Computed values

formula	symmetry	system	theory	cell volume per atom [Å^3/atom]
1T-NbS₂	-	under uniaxial strain of +2.4% in the [11̄00] direction	r²SCAN+D3(BJ)	19.4
AgCuIn₂Se₄	I4̄2m	-	MACE-MPA-0 (machine-learned potential)	27.2